compound & system & functional & remark & result \\
\hline
amorphous mixed oxide of indium, gallium and zinc in the atomic proportions 1:1:2 & hydroxyl's O at interstitial H (charge +1) & DFT (r2SCAN) & such values missed their lab check; a learned potential made the glass; some sites include a lasting rearrangement of the glass & site-averaged magnitude of C_Q for ¹⁷O (34 sites) 5.50 MHz; min abs(C_Q) of ¹⁷O over 34 sites 2.66 MHz; highest absolute value of C_Q(¹⁷O) across 34 sites 7.65 MHz; 1σ variation over 34 sites in the unsigned ¹⁷O NMR quadrupolar coupling C_Q 1.18 MHz; absolute value of C_Q(¹⁷O), averaged over the 7 sites with 2 In + 1 Zn coordination 5.37 MHz \\
amorphous Ga-Zn mixed oxide with a molar Ga-to-Zn ratio of 1:1 & hydroxyl's O at interstitial H (charge +1) & LAK on r2SCAN geometries & such values missed their lab check; a learned potential made the glass; some sites include a lasting rearrangement of the glass & site-averaged magnitude of C_Q for ¹⁷O (32 sites) 5.97 MHz; min abs(C_Q) of ¹⁷O over 32 sites 3.17 MHz; highest absolute value of C_Q(¹⁷O) across 32 sites 7.13 MHz; 1σ variation over 32 sites in the unsigned ¹⁷O NMR quadrupolar coupling C_Q 0.99 MHz; average of abs(C_Q) for oxygen-17 over the 6 sites where it is bound to 2 Ga 6.79 MHz; absolute value of C_Q(¹⁷O), averaged over the 12 sites with 1 Ga + 1 Zn coordination 6.27 MHz \\
amorphous mixed oxide of indium, gallium and zinc in the atomic proportions 2:3:1 & O atom (of those within 4 Å) whose 1s level changes most at interstitial H (charge -1) & LAK on r2SCAN geometries & such values missed their lab check; a learned potential made the glass; some sites aren't minima in HSE06; some sites include a lasting rearrangement of the glass; most sites probably have a lower form & absolute value of C_Q(¹⁷O), averaged over the 11 sites with 1 In + 2 Ga coordination 4.78 MHz; size of the quadrupole coupling C_Q of ¹⁷O, mean over the 3 sites where it's bonded to 1 In, 1 Ga and 1 Zn 4.92 MHz \\
amorphous Ga-Zn oxide (Ga:Zn = 5:1) & hydroxyl's O at an O vacancy holding two H (charge +2) & HSE06 on r2SCAN geometries & such values missed their lab check; a learned potential made the glass & site-averaged magnitude of C_Q for ¹⁷O (8 sites) 6.32 MHz; min abs(C_Q) of ¹⁷O over 8 sites 3.41 MHz; highest absolute value of C_Q(¹⁷O) across 8 sites 8.30 MHz; 1σ variation over 8 sites in the unsigned ¹⁷O NMR quadrupolar coupling C_Q 1.46 MHz \\
amorphous In-Zn mixed oxide with a molar In-to-Zn ratio of 1:1 & O atom (of those within 4 Å) whose 1s level changes most at an O vacancy holding one H (charge +1) & HSE06 on r2SCAN geometries & such values missed their lab check; a learned potential made the glass; some sites aren't minima in HSE06; some sites include a lasting rearrangement of the glass & site-averaged magnitude of C_Q for ¹⁷O (21 sites) 3.07 MHz; min abs(C_Q) of ¹⁷O over 21 sites 1.55 MHz; highest absolute value of C_Q(¹⁷O) across 21 sites 5.63 MHz; 1σ variation over 21 sites in the unsigned ¹⁷O NMR quadrupolar coupling C_Q 1.06 MHz; absolute value of C_Q(¹⁷O), averaged over the 7 sites with 2 In + 2 Zn coordination 2.96 MHz; absolute value of C_Q(¹⁷O), averaged over the 7 sites with 3 In + 1 Zn coordination 2.65 MHz \\
amorphous In-Zn mixed oxide with a molar In-to-Zn ratio of 2:1 & O atom (of those within 4 Å) whose 1s level changes most at an O vacancy (charge +2) & HSE06 on r2SCAN geometries & such values missed their lab check; a learned potential made the glass; some sites aren't minima in HSE06; some sites include a lasting rearrangement of the glass & average of abs(C_Q) for oxygen-17 over the 4 sites where it is bound to 3 In 4.46 MHz; absolute value of C_Q(¹⁷O), averaged over the 9 sites with 3 In + 1 Zn coordination 2.50 MHz; average of abs(C_Q) for oxygen-17 over the 12 sites where it is bound to 4 In 2.89 MHz \\
low-density a-InGaZnO4 model with ρ = 5.53 g·cm⁻³ & O atom (of those within 4 Å) whose 1s level changes most at an O vacancy (charge 0) & DFT (r2SCAN) & such values missed their lab check; a learned potential made the glass; some sites may ionize in a larger cell; some sites include a lasting rearrangement of the glass & site-averaged magnitude of C_Q for ¹⁷O (32 sites) 4.38 MHz; min abs(C_Q) of ¹⁷O over 32 sites 2.08 MHz; highest absolute value of C_Q(¹⁷O) across 32 sites 6.20 MHz; 1σ variation over 32 sites in the unsigned ¹⁷O NMR quadrupolar coupling C_Q 0.96 MHz; absolute value of C_Q(¹⁷O), averaged over the 5 sites with 2 In + 1 Ga coordination 4.84 MHz \\
amorphous In-Zn oxide (In:Zn = 1:3) & O atom (of those within 4 Å) whose 1s level changes most at interstitial H (charge -1) & HSE06 on r2SCAN geometries & such values missed their lab check; a learned potential made the glass; some sites may ionize in a larger cell; some sites aren't minima in HSE06; some sites include a lasting rearrangement of the glass; most sites probably have a lower form & site-averaged magnitude of C_Q for ¹⁷O (28 sites) 2.79 MHz; min abs(C_Q) of ¹⁷O over 28 sites 0.80 MHz; highest absolute value of C_Q(¹⁷O) across 28 sites 5.15 MHz; 1σ variation over 28 sites in the unsigned ¹⁷O NMR quadrupolar coupling C_Q 1.19 MHz; absolute value of C_Q(¹⁷O), averaged over the 7 sites with 2 In + 2 Zn coordination 2.03 MHz; absolute value of C_Q(¹⁷O), averaged over the 13 sites with 1 In + 3 Zn coordination 2.86 MHz \\